Crystal, Space group, Case, Functional, Longitudinal modulus (at small strain) [GPa]
AlAs, F-43m, "under uniaxial strain perpendicular to (110), in-plane lattice parameters fixed", r²SCAN, 145